First-principles data

Formula	Symmetry	Case	Method	Remark	Result
IrLi₆KO₆	#166	-	DFT (LDA)	-	electronic DOS in a window of about ±0.4 eV centered on the Fermi energy 0.335 states/eV per atom; spin polarization near EF -56.93 %; largest atomic spin magnetic moment 1.077 Bohr magnetons
FePtCu2	I-4m2	neutral Fe-on-Cu antisite (site 1 of 2), 32-atom cell	DFT-r2SCAN	-	electronic DOS in a window of about ±0.4 eV centered on the Fermi energy 0.564 states/eV per atom; spin polarization near EF -55.98 %; total magnetic moment per cell 32.01 Bohr magnetons; largest atomic spin magnetic moment 3.344 Bohr magnetons
Sn₄In₂CuAu	#156	neutral In-on-Cu antisite defect, 32 atoms per supercell	SG4	doubtful: the cell, or its vacuum, may be too small for this result	electronic DOS in a window of about ±0.4 eV centered on the Fermi energy 0.416 states/eV per atom
Ir₄La₂GeSi₃	#115	neutral vacant La site, 30 atoms per supercell	DFT-PBEsol	-	electronic DOS in a window of about ±0.4 eV centered on the Fermi energy 0.515 states/eV per atom
D88 pentatitanium trisilicide	-	-	DFT-r2SCAN	-	electronic DOS in a window of about ±0.4 eV centered on the Fermi energy 0.643 states/eV per atom
CuPt₇	#225	Pt-site Rh (next to 12 Pt), site fraction 1/28	HSEsol	-	electronic DOS in a window of about ±0.4 eV centered on the Fermi energy 0.830 states/eV per atom
Co₅Fe	#155	Fe-site Ni, site fraction 1/4	DFT-PBEsol	-	electronic DOS in a window of about ±0.4 eV centered on the Fermi energy 1.143 states/eV per atom; spin polarization near EF -32.66 %; total magnetic moment per cell 38.77 Bohr magnetons; largest atomic spin magnetic moment 2.403 Bohr magnetons
Al₆CuTa	#123	neutral Al-on-Ta antisite defect, 32 atoms per supercell	DFT-PBEsol	-	electronic DOS in a window of about ±0.4 eV centered on the Fermi energy 0.449 states/eV per atom
RhIrNb₂	#123	Rh-site Ni, 25% Ni-doped	BLYP	-	electronic DOS in a window of about ±0.4 eV centered on the Fermi energy 0.842 states/eV per atom
ZnPt₃Ba₂Si₄	#21	-	DFT-HSE06	-	electronic DOS in a window of about ±0.4 eV centered on the Fermi energy 0.373 states/eV per atom
Sb₃Te₂	#12	-	DFT-r2SCAN	-	electronic DOS in a window of about ±0.4 eV centered on the Fermi energy 0.399 states/eV per atom
TaS₂ (tantalum disulfide)	#166	S-site O (site 1 of 2), site fraction 1/16	rVV10	-	electronic DOS in a window of about ±0.4 eV centered on the Fermi energy 0.486 states/eV per atom
Co5PdNi6	Cmmm	neutral Co vacancy (site 2 of 3), 36-atom cell	r2SCAN+rVV10	-	electronic DOS in a window of about ±0.4 eV centered on the Fermi energy 0.877 states/eV per atom; spin polarization near EF -69.77 %; total magnetic moment per cell 40.91 Bohr magnetons; largest atomic spin magnetic moment 2.106 Bohr magnetons
FeSc₂Si₂	#12	Si-site Al (3-fold site), site fraction 1/12	DFT-r2SCAN	-	electronic DOS in a window of about ±0.4 eV centered on the Fermi energy 0.598 states/eV per atom
θ-CuAl₂	#140	Cu-site Cd, 25% Cd-doped	DFT (LDA)	-	electronic DOS in a window of about ±0.4 eV centered on the Fermi energy 0.305 states/eV per atom
TaHf₃Sb₄	#146	-	mBEEF	-	electronic DOS in a window of about ±0.4 eV centered on the Fermi energy 0.377 states/eV per atom
Cu₃Co₇	#187	Cu-site Ag (site 2 of 2), 16.7% Ag-doped	DFT-r2SCAN	-	electronic DOS in a window of about ±0.4 eV centered on the Fermi energy 0.682 states/eV per atom; spin polarization near EF -60.90 %; total magnetic moment per cell 24.11 Bohr magnetons; largest atomic spin magnetic moment 1.847 Bohr magnetons
Hf4NiAl	I422	neutral Hf-on-Ni antisite, 24-atom cell	DFT (LDA)	-	electronic DOS in a window of about ±0.4 eV centered on the Fermi energy 1.077 states/eV per atom
AuCo₂Te₄	#141	neutral Te-on-Au antisite defect, 28 atoms per supercell	HSE12s	-	electronic DOS in a window of about ±0.4 eV centered on the Fermi energy 0.190 states/eV per atom
BiCu₂La₅	#140	-	r2SCAN+rVV10	-	electronic DOS in a window of about ±0.4 eV centered on the Fermi energy 1.103 states/eV per atom
Nb2GaC MAX phase	P63/mmc	-	HISS	-	electronic DOS in a window of about ±0.4 eV centered on the Fermi energy 0.297 states/eV per atom
Nb4IrPd3Si4	Pm	neutral Pd-on-Nb antisite (site 2 of 4), 24-atom cell	DFT-HSE06	-	electronic DOS in a window of about ±0.4 eV centered on the Fermi energy 0.372 states/eV per atom
Y₄As₃Te	#194	neutral vacant As site (site 2 of 2), 48 atoms per supercell	DFT (LDA)	-	electronic DOS in a window of about ±0.4 eV centered on the Fermi energy 0.308 states/eV per atom
TiV13Co2	Cm	close pair	DFT-r2SCAN	-	electronic DOS in a window of about ±0.4 eV centered on the Fermi energy 1.252 states/eV per atom